Computed values

ScAuO2 [P63/mmc] by HSE06 => calculated band gap 3.03 eV
orthorhombic In2GaPAs2 [Imm2, no. 44] by HSE06 => calculated band gap 0.79 eV